Simulation summary

crystal	system	functional	remark	k_ion (Maxwellian electrons, kBT = 2 eV) [m³/s]	k_ion (Maxwellian electrons, kBT = 3 eV) [m³/s]	k_ion (Maxwellian electrons, kBT = 5 eV) [m³/s]	k_ion (Maxwellian electrons, kBT = 10 eV) [m³/s]
gaseous n-C3F7OCH3	name: heptafluoropropyl methyl ether	binary-encounter-Bethe (BEB) theory on Hartree-Fock orbitals with an ωB97M-V threshold	not checked against measurements	3.2e-17	4.7e-16	5.6e-15	4.9e-14
gaseous ZrBr3	name: zirconium tribromide	binary-encounter-Bethe (BEB) theory on Hartree-Fock orbitals with an ωB97M-V threshold	not checked against measurements; Hartree-Fock's electronic state may differ from DFT's	5.4e-16	4.2e-15	2.6e-14	1.3e-13
gaseous MoO2S	name: dioxosulfidomolybdenum	binary-encounter-Bethe (BEB) theory on Hartree-Fock orbitals with an ωB97M-V threshold	not checked against measurements; Hartree-Fock's electronic state may differ from DFT's	2.6e-16	2.1e-15	1.4e-14	6.9e-14
gaseous Sn(SiCl3)Cl3	name: trichloro(trichlorosilyl)tin	binary-encounter-Bethe (BEB) theory on Hartree-Fock orbitals with an ωB97M-V threshold	not checked against measurements	2.8e-16	3.1e-15	2.5e-14	1.5e-13